At the r2SCAN+rVV10 level, monoclinic K2YAcSe4 (space group P2/m) shows a K 3p orbital occupancy per atom of 6.0, a normalized first moment of the occupied K 3p projected density of states about the VBM of -12.93 eV, an Y 4d orbital occupancy per atom of 1.7, an Ac 6d orbital occupancy per atom of 1.8, an Ac 5f orbital occupancy per atom of 0.5 and a normalized first moment of the occupied Ac 5f projected density of states about the VBM of -1.92 eV.
According to DFT (r2SCAN), Sr2GeN2 (space group Cmce) has a Ge 4s orbital occupancy per atom of 1.3, an occupied Ge 4s band center relative to the Fermi level of -8.35 eV, a Ge 4p orbital occupancy per atom of 2.0, an occupied Ge 4p band center relative to the Fermi level of -3.34 eV, a N 2p orbital occupancy per atom of 4.5 and an occupied N 2p band center relative to the Fermi level of -2.52 eV.
According to DFT (r2SCAN), La8Ge5Te (space group I-4) has a La 5d orbital occupancy per atom of 2.0, an occupied La 5d band center relative to the Fermi level of -2.05 eV, a La 4f orbital occupancy per atom of 0.1, an occupied La 4f band center relative to the Fermi level of -1.42 eV, a Ge 4s orbital occupancy per atom of 1.4 and an occupied Ge 4s band center relative to the Fermi level of -7.81 eV.
At the DFT (r2SCAN) level, Hf4SnAsN2 (space group P-6m2) shows a Hf 5d orbital occupancy per atom of 2.8, an occupied Hf 5d band center relative to the Fermi level of -3.54 eV, a Sn 5s orbital occupancy per atom of 1.4, an occupied Sn 5s band center relative to the Fermi level of -8.20 eV, a Sn 5p orbital occupancy per atom of 2.8 and an occupied Sn 5p band center relative to the Fermi level of -3.67 eV.
At the DFT (r2SCAN) level, La2Pd9Ag (space group P4/mmm) shows a La 5d orbital occupancy per atom of 2.1, an occupied La 5d band center relative to the Fermi level of -2.95 eV, a La 4f orbital occupancy per atom of 0.3, an occupied La 4f band center relative to the Fermi level of -2.27 eV, a Pd 4d orbital occupancy per atom of 9.3 and an occupied Pd 4d band center relative to the Fermi level of -2.40 eV.
According to r2SCAN+rVV10, In2AlSb3 (space group I-4m2) has an In 5s orbital occupancy per atom of 1.1, a normalized first moment of the occupied In 5s projected density of states about the VBM of -5.95 eV, an In 5p orbital occupancy per atom of 1.9, an Al 3p orbital occupancy per atom of 1.9, a Sb 5s orbital occupancy per atom of 1.5 and a normalized first moment of the occupied Sb 5s projected density of states about the VBM of -9.43 eV.
According to DFT (r2SCAN), Ca2GaN (space group P21/m) has a Ga 4s orbital occupancy per atom of 1.4, an occupied Ga 4s band center relative to the Fermi level of -5.77 eV, a Ga 4p orbital occupancy per atom of 2.3, an occupied Ga 4p band center relative to the Fermi level of -1.91 eV, a N 2p orbital occupancy per atom of 4.9 and an occupied N 2p band center relative to the Fermi level of -1.54 eV.
At the DFT (r2SCAN) level, rhombohedral AcH3F6 (space group R3m) shows an Ac 6d orbital occupancy per atom of 0.8, a normalized first moment of the occupied Ac 6d projected density of states about the VBM of -2.01 eV, an Ac 5f orbital occupancy per atom of 0.4, a normalized first moment of the occupied Ac 5f projected density of states about the VBM of -1.35 eV, a H 1s orbital occupancy per atom of 0.3 and a normalized first moment of the occupied H 1s projected density of states about the VBM of -5.09 eV.
According to DFT (r2SCAN), tetragonal SrNiGa (space group P4/nmm) has a Ni 3d orbital occupancy per atom of 9.0, an occupied Ni 3d band center relative to the Fermi level of -1.82 eV, a Ga 4s orbital occupancy per atom of 1.5, an occupied Ga 4s band center relative to the Fermi level of -6.50 eV, a Ga 4p orbital occupancy per atom of 2.8 and an occupied Ga 4p band center relative to the Fermi level of -2.29 eV.
According to DFT (r2SCAN), Tl2Al2O(PO4)2 (space group P-1) has a P 3p orbital occupancy per atom of 1.1, a normalized first moment of the occupied P 3p projected density of states about the VBM of -5.60 eV, an O 2p orbital occupancy per atom of 5.1 and a normalized first moment of the occupied O 2p projected density of states about the VBM of -3.01 eV.
At the r2SCAN+rVV10 level, monoclinic C10H8HgI2N2S2 (space group C2/c) shows a N 2p orbital occupancy per atom of 3.7, a normalized first moment of the occupied N 2p projected density of states about the VBM of -4.24 eV, a H 1s orbital occupancy per atom of 0.7, a normalized first moment of the occupied H 1s projected density of states about the VBM of -5.99 eV, a Hg 5d orbital occupancy per atom of 9.9 and a normalized first moment of the occupied Hg 5d projected density of states about the VBM of -5.45 eV.
According to DFT (r2SCAN), rhombohedral Pt4SnSi (space group R-3m) has a Si 3p orbital occupancy per atom of 2.7 and an occupied Si 3p band center relative to the Fermi level of -5.61 eV.
At the r2SCAN+rVV10 level, C24H23NO5S (space group P1) shows a N 2p orbital occupancy per atom of 3.7, a normalized first moment of the occupied N 2p projected density of states about the VBM of -5.78 eV, a S 3p orbital occupancy per atom of 3.7 and a normalized first moment of the occupied S 3p projected density of states about the VBM of -3.66 eV.
According to DFT (r2SCAN), tetragonal La2HgO2S2 (space group P42/nmc) has a La 5d orbital occupancy per atom of 1.3, a normalized first moment of the occupied La 5d projected density of states about the VBM of -2.81 eV, a La 4f orbital occupancy per atom of 0.2, a normalized first moment of the occupied La 4f projected density of states about the VBM of -1.91 eV, a Hg 5d orbital occupancy per atom of 9.9 and a normalized first moment of the occupied Hg 5d projected density of states about the VBM of -6.29 eV.
According to DFT (r2SCAN), WC-type niobium nitride has a Nb 4d orbital occupancy per atom of 3.5, an occupied Nb 4d band center relative to the Fermi level of -3.49 eV, a N 2p orbital occupancy per atom of 4.1 and an occupied N 2p band center relative to the Fermi level of -5.07 eV.
At the DFT (r2SCAN) level, orthorhombic Rb2K5Au5O2 (space group Immm) shows an O 2p orbital occupancy per atom of 5.2 and a normalized first moment of the occupied O 2p projected density of states about the VBM of -1.74 eV.
According to DFT (r2SCAN), orthorhombic Ba4Ag3Ga (space group Pmm2) has a Ba 5p orbital occupancy per atom of 6.0, an occupied Ba 5p band center relative to the Fermi level of -14.40 eV, an Ag 4d orbital occupancy per atom of 9.9, an occupied Ag 4d band center relative to the Fermi level of -4.97 eV, a Ga 4s orbital occupancy per atom of 1.7 and an occupied Ga 4s band center relative to the Fermi level of -5.74 eV.
At the DFT (r2SCAN) level, cubic Pt2AgSn (space group Fm-3m) shows a Sn 5p orbital occupancy per atom of 2.8 and an occupied Sn 5p band center relative to the Fermi level of -4.61 eV.
At the r2SCAN+rVV10 level, Cs2TiTeSe2 (space group Cmcm) shows a Te 5p orbital occupancy per atom of 4.9, a normalized first moment of the occupied Te 5p projected density of states about the VBM of -1.10 eV, a Se 4p orbital occupancy per atom of 4.8 and a normalized first moment of the occupied Se 4p projected density of states about the VBM of -2.02 eV.
According to r2SCAN+rVV10, monoclinic GdCCl (space group C2/m) has a Gd 5d orbital occupancy per atom of 1.7, an occupied Gd 5d band center relative to the Fermi level of -4.16 eV, a Gd 4f orbital occupancy per atom of 7.1, an occupied Gd 4f band center relative to the Fermi level of -5.44 eV, a C 2p orbital occupancy per atom of 3.1 and a Cl 3p orbital occupancy per atom of 5.4.
According to r2SCAN+U, orthorhombic NiSbO(PO4)2 (space group Pnma) has a Ni 3d orbital occupancy per atom of 8.0, a normalized first moment of the occupied Ni 3d projected density of states about the VBM of -3.19 eV, a Sb 5s orbital occupancy per atom of 0.7, a normalized first moment of the occupied Sb 5s projected density of states about the VBM of -9.35 eV, a Sb 5p orbital occupancy per atom of 1.1 and a normalized first moment of the occupied Sb 5p projected density of states about the VBM of -6.07 eV.
At the DFT (r2SCAN) level, LaTcO4Cl (space group C2/m) shows a La 5d orbital occupancy per atom of 1.1, a normalized first moment of the occupied La 5d projected density of states about the VBM of -4.43 eV, a La 4f orbital occupancy per atom of 0.2, a normalized first moment of the occupied La 4f projected density of states about the VBM of -3.46 eV, a Tc 4d orbital occupancy per atom of 4.4 and a normalized first moment of the occupied Tc 4d projected density of states about the VBM of -6.11 eV.
At the DFT (r2SCAN) level, rhombohedral KNa2SbF6 (space group R3) shows a F 2p orbital occupancy per atom of 5.7 and a normalized first moment of the occupied F 2p projected density of states about the VBM of -3.13 eV.
At the DFT (r2SCAN) level, Fe3Se4 (space group P-1) shows a Fe 3d orbital occupancy per atom of 6.5, an occupied Fe 3d band center relative to the Fermi level of -3.54 eV, a Se 4p orbital occupancy per atom of 4.6 and an occupied Se 4p band center relative to the Fermi level of -3.56 eV.
According to DFT (r2SCAN), tetragonal PaUS4 (space group I41/amd) has a S 3p orbital occupancy per atom of 4.4 and an occupied S 3p band center relative to the Fermi level of -3.72 eV.
At the DFT (r2SCAN) level, Rh5Zn2GaB2 (space group P4/mbm) shows a Rh 4d orbital occupancy per atom of 8.4, an occupied Rh 4d band center relative to the Fermi level of -2.94 eV, a Zn 3d orbital occupancy per atom of 10, an occupied Zn 3d band center relative to the Fermi level of -7.26 eV, a Ga 4s orbital occupancy per atom of 1.1 and an occupied Ga 4s band center relative to the Fermi level of -7.52 eV.
At the DFT (r2SCAN) level, rhombohedral Sr3Pd8Au (space group R-3m) shows a Pd 4d orbital occupancy per atom of 9.5, an occupied Pd 4d band center relative to the Fermi level of -2.32 eV, an Au 5d orbital occupancy per atom of 9.7 and an occupied Au 5d band center relative to the Fermi level of -4.62 eV.
At the DFT (r2SCAN) level, orthorhombic Hf2ZrS (space group Cmcm) shows a Hf 5d orbital occupancy per atom of 3.2, an occupied Hf 5d band center relative to the Fermi level of -2.16 eV, a Zr 4d orbital occupancy per atom of 3.1, an occupied Zr 4d band center relative to the Fermi level of -1.85 eV, a S 3p orbital occupancy per atom of 4.4 and an occupied S 3p band center relative to the Fermi level of -6.36 eV.
According to DFT (r2SCAN), orthorhombic Ba2MgAlSi2 (space group Ibam) has a Ba 5p orbital occupancy per atom of 6.0, an occupied Ba 5p band center relative to the Fermi level of -14.39 eV, an Al 3p orbital occupancy per atom of 2.2, an occupied Al 3p band center relative to the Fermi level of -4.67 eV, a Si 3p orbital occupancy per atom of 3.9 and an occupied Si 3p band center relative to the Fermi level of -2.60 eV.
According to r2SCAN+rVV10, Cs3Rb3CaCl8 (space group R-3m) has a Cs 5p orbital occupancy per atom of 6.0, a normalized first moment of the occupied Cs 5p projected density of states about the VBM of -5.85 eV, a Rb 4p orbital occupancy per atom of 6.0, a normalized first moment of the occupied Rb 4p projected density of states about the VBM of -8.19 eV, a Cl 3p orbital occupancy per atom of 5.8 and a normalized first moment of the occupied Cl 3p projected density of states about the VBM of -0.45 eV.
According to r2SCAN+rVV10, orthorhombic NbClF8 (space group Pcca) has a Nb 4d orbital occupancy per atom of 2.2, a normalized first moment of the occupied Nb 4d projected density of states about the VBM of -3.61 eV, a Cl 3p orbital occupancy per atom of 3.4, a normalized first moment of the occupied Cl 3p projected density of states about the VBM of -4.46 eV, a F 2p orbital occupancy per atom of 5.4 and a normalized first moment of the occupied F 2p projected density of states about the VBM of -2.51 eV.
According to DFT (r2SCAN), Sr4PbCeO8 (space group P2/m) has a Pb 6s orbital occupancy per atom of 1.0, a normalized first moment of the occupied Pb 6s projected density of states about the VBM of -6.38 eV, a Pb 6p orbital occupancy per atom of 1.0, a normalized first moment of the occupied Pb 6p projected density of states about the VBM of -2.75 eV, a Ce 5d orbital occupancy per atom of 1.5 and a normalized first moment of the occupied Ce 5d projected density of states about the VBM of -1.98 eV.